{"formula": "Cd₂GeSiP₄", "sg": "I4̄", "xc": "DFT-HSE06", "calculated Eg (direct) [eV]": 2.09, "calculated SOC-corrected band gap [eV]": 2.09, "volumetric mass density [g/cm3]": 4.27, "energy above the lowest-energy combination of other phases [meV/atom]": 0}
{"formula": "NaHf₂N₃", "sg": "I4/mmm", "xc": "DFT-r2SCAN", "formation energy from the elements [eV/atom]": -1.58}
{"formula": "brannerite-type zinc metavanadate", "sg": "C2/m", "xc": "DFT-r2SCAN", "shear elastic modulus [GPa]": 37, "Young's modulus E [GPa]": 93}
{"formula": "Ti₂Co₃Ni₃", "sg": "Pmmm", "xc": "DFT-r2SCAN", "volumetric mass density [g/cm3]": 8.13, "energy above the lowest-energy combination of other phases [meV/atom]": 24, "energy of cohesion [eV/atom]": 5.00, "DOS at EF [per eV per atom]": 0.32}
{"formula": "Ca₁₀V₆O₂₅", "sg": "P6̄", "xc": "DFT-r2SCAN", "volumetric mass density [g/cm3]": 3.13, "energy above the lowest-energy combination of other phases [meV/atom]": -11, "energy of cohesion [eV/atom]": 6.02}
{"formula": "W₃S₁₄", "sg": "P3", "xc": "HSE06+D3", "average volume per atom [Å³ per atom]": 22.6}
{"formula": "Re₃B₄", "sg": "P6₃/mmc", "xc": "DFT-PBEsol", "shear elastic modulus [GPa]": 264, "Young's modulus E [GPa]": 637}
{"formula": "mercury(II) metavanadate", "sg": "Ccce", "xc": "r²SCAN+rVV10", "calculated VBM–CBM gap [eV]": 1.31}
{"formula": "K₂Ni₂Si₂O₇", "sg": "C2/m", "xc": "r²SCAN+U", "maximum local moment m_max [μB]": 1.68, "μ0M [T]": 0.00, "ferromagnetic stabilization energy relative to the lowest competing magnetic order [meV per magnetic atom]": -1}
{"formula": "FeTi4Sn3O16", "sg": "Cmmm", "xc": "r²SCAN+U", "average volume per atom [Å³ per atom]": 11.1}
{"formula": "YCo5", "sg": "P6/mmm", "case": "(20-21) surface", "xc": "DFT-r2SCAN", "work function [eV]": 3.79}
{"formula": "Ta₃VSb₁₂O₃₂", "sg": "P1", "xc": "HSEsol", "formation energy from the elements [eV/atom]": -1.83}
{"formula": "Ni₃₈TeO₄₀", "sg": "Cm", "xc": "r²SCAN+U", "shear elastic modulus [GPa]": 100, "Young's modulus E [GPa]": 257}
{"formula": "Co₆Ni₅Te₂", "sg": "P4mm", "xc": "DFT-r2SCAN", "remark": "the magnetic order is undecided", "net spin moment [μB/atom]": 1.04}
{"formula": "Sc₂TeS₂", "sg": "Fdd2", "case": "(301) slab", "xc": "DFT-r2SCAN", "surface energy γ [J/m2]": 0.46}
{"formula": "N3S3F3", "sg": "R-3", "xc": "r²SCAN+rVV10", "formation energy from the elements [eV/atom]": -0.39}